According to DFT-r2SCAN, MnZnSb (P21/m) has a net magnetization of 0.00 μ_B/atom.

At the DFT-r2SCAN level, Ni8Ga (I4/mmm) shows a net magnetization of 0.46 μ_B/atom.

At the DFT-r2SCAN level, Er₂FeCo₂ (No. 64) (remark: 4f moments left out) shows a net magnetization of 0.00 μ_B/atom.

At the r2SCAN+rVV10 level, defect chalcopyrite CdGa₂Se₄ shows a net magnetization of 0.00 μ_B/atom.

According to DFT-r2SCAN, YSeF (No. 63) has a net magnetization of 0.00 μ_B/atom.

At the DFT-r2SCAN level, CrNi15Si24 (P3m1) shows a net magnetization of 0.00 μ_B/atom.

At the DFT-r2SCAN level, Y3MnCo8 (R3m) shows a net magnetization of 1.19 μ_B/atom.

At the DFT-r2SCAN level, BiSbO₄ (No. 88) shows a net magnetization of 0.00 μ_B/atom.

According to r2SCAN+rVV10, CuB₂C₈N₈ (No. 12) (remark: the magnetic order is undecided) has a net magnetization of 0.05 μ_B/atom.

According to r2SCAN+D4, Ta₂PtS₇ (No. 12) has a net magnetization of 0.00 μ_B/atom.

According to DFT-PBEsol, Sc₄Ge₂C (No. 139) has a net magnetization of 0.00 μ_B/atom.

According to HSE06+D3, KAg₂SbS₄ (No. 121) has a net magnetization of 0.00 μ_B/atom.